Crystal; Case; Theory; Remark; Result
free monolayer of h-BN; one impact of a neutral 50 eV Ar atom, incident at 30° from the normal, on a line that passes 1.01 Å from N at the top and 0.24 Å from B at the top, slab at 0 K; r2SCAN+rVV10 on r2SCAN geometries; "not checked against measurements; one trajectory, not a mean"; post-impact energy of the relaxed slab and all species leaving it, kinetic energy excluded, with respect to the original slab and the isolated projectile 16.43 eV
titanium atom replacing tungsten in a free-standing 2H-WTe₂ monolayer; -; rev-vdW-DF2; -; preferred charge state when the Fermi level lies at the middle of the band gap -1 e
β-Si₃N₄(0001) with surface densities of 6.0 nm⁻² for NH₂ and 6.0 nm⁻² for NH; band of the Si-N stretch of NH2 bonded to Si (3 modes per cell) at the reacting site after the step N-H* + HfBr4 → N-HfBr3* + HBr, cell area 1.5 nm²; r2SCAN+rVV10; the product may have lower forms; "⟨d⟩ of the stretching bonds 1.725 Å; axial component of the bond's Cartesian interatomic force constant 20.4 eV/Å²"
amorphous 3:1:2 indium-gallium-zinc oxide; "O atom (neighbours Ga at 1.83 Å (which has 4 O), In at 2.11 Å (5 O), Zn at 2.18 Å (4 O), In at 2.33 Å (6 O); 1.65 Å from the defect) at an O vacancy (charge +2; the missing O was bonded to 1 In, 2 Ga and 1 Zn; nearest metals Zn at 2.2 Å, Ga at 2.3 Å, Ga at 2.4 Å, In at 2.5 Å and Zn at 3.4 Å)"; r2SCAN with half a core hole; "such values missed their lab check; a learned potential made the glass"; "defect-induced shift of the same atom's O K-edge onset 0.40 eV; shift of the intensity-weighted mean energy of the O K-edge absorption vs. the same atom with the defect absent -0.17 eV"